CuAgGa<sub>2</sub>Se<sub>4</sub> (P1, #1) by r2SCAN -> total-energy difference E − E(ordered I-4) 57.24 meV atom⁻¹
BeHgPbSe<sub>4</sub> (Aem2, #39) by r2SCAN -> total-energy difference E − E(ordered I-4) 31.32 meV atom⁻¹
MgBeSnPbP<sub>4</sub> (Ama2, #40) by SCAN (remark: doubtful: it includes the strain energy of another functional's geometry) -> total-energy difference E − E(ordered I-4) 27.27 meV atom⁻¹
ordered Hg<sub>0.5</sub>Zn<sub>0.5</sub>SnSb<sub>2</sub> (Ama2, #40) by r2SCANh (remark: doubtful: it includes the strain energy of another functional's geometry) -> total-energy difference E − E(ordered I-4) 26.27 meV atom⁻¹